Simulation summary

At the EAM (force field) level, monoclinic Cu10NiCo (space group C2/m) shows an isotropic aggregate VS of 2.476 km s⁻¹ and a Debye temperature from elastic wave velocities of 363.7 K.
According to r²SCAN, monoclinic Cd4BeMgSe2Te4 (space group C2) (+2% uniaxial strain along [010], other dimensions held) has a wavenumber of the lowest-lying optical phonon at the Brillouin zone centre (negative if imaginary) of 36.78 cm-1, a direction-averaged optical dielectric constant of 6.763 and a static refractive index n(0) averaged over directions of 2.601.
At the PET-MAD-S 1.6 (machine-learned potential) level, tetragonal Au4Mg3Ca (space group P4/mmm) shows a ΔEf of -0.6 eV/atom.
At the GGA-PBEsol level, half-Heusler PtTiGe (-1% uniaxial strain along [001]) shows an atomic volume of 17 Å3/atom.
At the HSE level, orthorhombic Pd2TiMg (space group Immm) shows a calculated band gap of 0.0 eV.
At the HSE level, KNa2BiBr6 (space group R3) (-0.8% biaxial strain in the (0001) plane) shows a calculated band gap of 4.5 eV.
At the HISS level, Fe3Ni4Ga (space group P4/mmm) (remark: doubtful: it relaxed to a cell whose proportions differ from the given one's by over 8%) shows a calculated band gap of 0.0 eV.
At the DFT-LDA level, tetragonal ZnPt2ScLa (space group I-4m2) (+1.5% biaxial strain in the (001) plane) shows a calculated band gap of 0.0 eV.